Computed values

BaYPd4In2 (space group P-6m2) by r2SCAN meta-GGA -> bulk modulus 70 GPa
TiTa3Nb (space group C2/m) by r2SCAN meta-GGA -> bulk modulus 176 GPa
TaFeB (space group P-62m) by r2SCAN meta-GGA -> bulk modulus 264 GPa
BaSrVS4 (space group P2_1/m) by r2SCAN+rVV10 -> bulk modulus 37 GPa
Mg6NiMnO8 (space group P4/mmm) by r2SCAN+U -> bulk modulus 169 GPa
LiCrP2O7 (space group P21) by r2SCAN+U -> bulk modulus 77 GPa
Co3Pd (space group P6_3/mmc) by r2SCAN meta-GGA -> bulk modulus 204 GPa
LaY3O6 (space group Ia-3) by r2SCAN meta-GGA -> bulk modulus 143 GPa
Sr3Ag2Al7 (space group R-3m) by r2SCAN meta-GGA -> bulk modulus 62 GPa
Ba6PtTi5O18 (space group P3m1) by r2SCAN meta-GGA -> bulk modulus 131 GPa
NaSnS2 (space group R-3m) by r2SCAN meta-GGA -> bulk modulus 47 GPa
Sc2PdAl3 (space group R-3m) by r2SCAN meta-GGA -> bulk modulus 110 GPa
melilite-type Ba2ZnGe2O7 by r2SCAN meta-GGA -> bulk modulus 84 GPa
Pt3CrTe8 (space group C2/m) by r2SCAN+rVV10 -> bulk modulus 47 GPa
TiTeSe (space group P2_1/m) by r2SCAN+rVV10 -> bulk modulus 29 GPa
KVO2(SO4)·3H2O (space group P21) by r2SCAN meta-GGA -> bulk modulus 35 GPa
Hf6CO (space group P-31c) by r2SCAN meta-GGA -> bulk modulus 151 GPa
Y3RuZn (space group Fmmm) by r2SCAN meta-GGA -> bulk modulus 62 GPa
Ba2GaAsN (space group P2_1/m) by r2SCAN+rVV10 -> bulk modulus 48 GPa
Th3SnN3 (space group C2/m) by r2SCAN meta-GGA -> bulk modulus 107 GPa
Tm(OH)2Cl (space group P2_1/m) by r2SCAN+rVV10 -> bulk modulus 65 GPa
Cr12P7 (space group P-6) by r2SCAN meta-GGA -> bulk modulus 101 GPa
NiSnSbO6 (space group C2/c) by r2SCAN+U -> bulk modulus 145 GPa
Pd5Ge2 (space group C2/c) by r2SCAN meta-GGA -> bulk modulus 144 GPa